Computed values

- wurtzite OZn, Ir atom occupying a Zn lattice site, charge +2, spin 1/2, about Cs symmetry, nucleus: O with 3 Zn at 2.01 to 2.03 Å and 1 Ir at 2.07 Å, 2.07 Å from the atom with the most spin: PBEsol on HSE06 geometries (remark: sensitive to the k-mesh; rough, as it's sensitive to the k-mesh) a_iso(¹⁷O) -5.49 MHz, A_dip(¹⁷O) (A∥ = A_iso + 2A_dip) -1.92 MHz
- gas-phase dissociative ionization e⁻ + GaMe3(py) → GaMe2(py) + CH3⁺ + 2 e⁻, py: pyridine: r2SCAN-D4//ωB97X-D3(BJ) (remark: not checked against measurements) minimum energy thermochemically required for the reaction at 0 K 12.88 eV
- Si(111):OH (1 ML OH on the top Si atoms) after substitution of 0.9 OH nm⁻² by Cl, cell area 1.15 nm²: r2SCAN+rVV10 initial-state mean Bader charge of the surface silicon atoms that go on to bond 1 added Cl 0.87 e, q_Si from Bader analysis, averaged over surface Si with 1 bonded added Cl, after modification 0.48 e, avg. Si-Si back bond length, surface before modification, intact bonds, surface Si with 1 added Cl 2.351 Å, mean Si–Si back-bond length after modification, intact back bonds of surface Si bonded to 1 added Cl 2.345 Å
- oxygen vacancy occupied by two hydrogen atoms in low-density amorphous InGaZnO4 (4.75 g/cm³), site average: HSE06 (relaxed in HSE06) + transition-state theory with r2SCAN prefactors (remark: a learned potential made the glass; not checked against measurements; a larger cell would probably lower r2SCAN's barrier at some sites) log10 of the rate per second for two H on metal sites converting to one H on metal and a hydroxyl, lowest-barrier path, charge 0, at 100 °C -4.9, log10 of the rate per second for two H on metal sites converting to one H on metal and a hydroxyl, lowest-barrier path, charge 0, at 250 °C 0.3, log10 of the rate per second for two H on metal sites converting to one H on metal and a hydroxyl, lowest-barrier path, charge 0, at 400 °C 3.2